Calculated properties

Calculations on monoclinic Ni8Pt2FeMn (C2/m) with rev-vdW-DF2 yield a net spin moment of 0.99 Bohr magnetons per atom.
Calculations on double perovskite ReFeSr2O6 (100) (I4/m) (8.3 Å slab) with PBEsol (remark: doubtful) yield a net spin moment of 0.30 Bohr magnetons per atom.
With PBEsol, we obtain for FeCoPt3Ni4 (Cm) a net spin moment of 0.93 Bohr magnetons per atom.
Calculations on tetragonal Cr3WTi2 (P4/mmm) with rev-vdW-DF2 yield a net spin moment of 0.23 Bohr magnetons per atom.
Calculations on monoclinic Ni8Ir2Fe (100) (C2/m) (12.3 Å slab) with HSE06 (remark: doubtful: the run may have ended in a false, metastable or unconverged electronic or spin state) yield a net spin moment of 1.08 Bohr magnetons per atom.
With PBEsol, we obtain for MgFeF4 (C2/c) a net spin moment of 0.67 Bohr magnetons per atom.
With PBEsol, we obtain for monoclinic Cu2Co5 (C2/m) a net spin moment of 1.13 Bohr magnetons per atom.
Calculations on the (010) surface of Ba2NiB2O6 (C2/m) (7.9 Å film) with HSE06 yield a net spin moment of 0.18 Bohr magnetons per atom.
With PBEsol+SOC, we obtain for CsCl-type USb (110) (15.6 Å slab) a net spin moment of 1.30 Bohr magnetons per atom.
With HSE06, we obtain for trigonal NiCoFeMn (11-20) (P3m1) (4.9 Å slab) a net spin moment of 2.41 Bohr magnetons per atom.
With HISS, we obtain for monoclinic NiLaO3 (010) (C2/c) (10.9 Å slab) a net spin moment of 0.20 Bohr magnetons per atom.
With HSE06, we obtain for monoclinic NiMn2Pt6Fe3 (C2/m) (remark: not the ground state; doubtful: the cell isn't fully relaxed) a net spin moment of 1.84 Bohr magnetons per atom.
With AM05, we obtain for orthorhombic Mn3MoCr2Fe6 (Immm) a net spin moment of 1.22 Bohr magnetons per atom.
With WC, we obtain for tetragonal CrLi2NaO4 (100) (I-42m) (12.5 Å slab) a net spin moment of 0.12 Bohr magnetons per atom.
With HISS, we obtain for a thin (100)-oriented layer of Zn3Pt (thickness ~8 Å, Co replacing the outermost Pt atoms) (remark: doubtful) a net spin moment of 0.27 Bohr magnetons per atom.
With PBEsol+D3(BJ)+U, we obtain for hexagonal GdMg6Ca (P-6m2) a net spin moment of 1.01 Bohr magnetons per atom.